- orthorhombic barium cerate in #62: r²SCAN shifted to the HSE06 gap a-axis refractive index at 589 nm 2.11, refractive index n_b at 589 nm 2.11, c-axis refractive index at 589 nm 2.13
- Cd4MnS5 in R3m: r²SCAN+rVV10 shifted to the HSE06 gap real part of the refractive index at 589 nm with the electric field perpendicular to c 2.42, c-axis refractive index at 589 nm 2.45
- CsDyCdSe3 in #63: r²SCAN+rVV10 shifted to the HSE06 gap a-axis refractive index at 589 nm 2.49, refractive index n_b at 589 nm 2.36, c-axis refractive index at 589 nm 2.52
- YB12H12 in C2/c: r²SCAN shifted to the HSE06 gap refractive index at 589 nm at 14° to the c axis 2.03, n (λ = 589 nm, E at 13° to a) 2.03, refractive index n_b at 589 nm 2.10
- Ni3TeO6 in P21/c: r²SCAN+U shifted to the HSE06 gap refractive index n_b at 589 nm 2.10, n (λ = 589 nm, E nearly ⊥ ab) 2.11, n (λ = 589 nm, E at 8° to a) 2.13
- C5H6O4S3 in #15: r²SCAN+rVV10 shifted to the HSE06 gap refractive index at 589 nm at 31° to the c axis 1.76, n (λ = 589 nm, E at 28° to a) 2.00, refractive index n_b at 589 nm 2.13
- K3IrO5 in #152: r²SCAN shifted to the HSE06 gap real part of the refractive index at 589 nm with the electric field perpendicular to c 2.24, c-axis refractive index at 589 nm 2.16
- LiMnP2S6 in #15: r²SCAN+rVV10 shifted to the HSE06 gap refractive index at 589 nm at 32° to the c axis 2.44, n (λ = 589 nm, E at 30° to a) 2.83, refractive index at 589 nm for light polarized at 3° to b 3.45
- C12N2Br2F8 in #14: r²SCAN+rVV10 shifted to the HSE06 gap n (λ = 589 nm, E at 24° to a) 1.48, refractive index n_b at 589 nm 1.90, refractive index at 589 nm at 41° to the c axis 2.79
- TlBeBr3 in #12: r²SCAN+rVV10 shifted to the HSE06 gap n (λ = 589 nm, E at 20° to a) 2.04, refractive index at 589 nm at 23° to the c axis 2.07, refractive index n_b at 589 nm 2.07
- C12H11Cl2HgNO3 in #2: r²SCAN+rVV10 shifted to the HSE06 gap n (λ = 589 nm, E at 26° to a) 1.70, refractive index at 589 nm for light polarized at 40° to b 1.93, refractive index at 589 nm at 53° to the c axis 2.05
- β-lutetium borate: r²SCAN shifted to the HSE06 gap real part of the refractive index at 589 nm with the electric field perpendicular to c 1.81, c-axis refractive index at 589 nm 1.76